{"formula": "Ca2AgAu3Ge2S4Se4", "sg": "P2", "xc": "HSE", "remark": "doubtful: the cell and its end members may not have kept one structure", "excess enthalpy over a mechanical mixture of C2 CaAu2GeS2Se2 and C2 CaAg2GeS2Se2 [meV atom⁻¹]": 3.861}